DFT results

Task: estimate the optB88-vdW//rev-vdW-DF2 result for the reaction Al(N(CH3)2)2I* → Al(N(CH3)2)I* + N(CH3)2* on Al/Cu-terminated θ-CuAl2(101) (remark: this method puts whole depositions too far uphill).
Answer: reaction energy at infinite separation of the adsorbed species 0.18 eV

Q: What does optB88-vdW//rev-vdW-DF2 give for the reaction HCOOH* → CHOH* + O* on Ru(0001) precovered with 2.0 CH2CHCHCH2 per nm² (1.02 nm² cell) (remark: not checked against measurements; an adsorbed state may be short-lived)?
A: The reaction energy at infinite separation of the adsorbed species is -0.30 eV.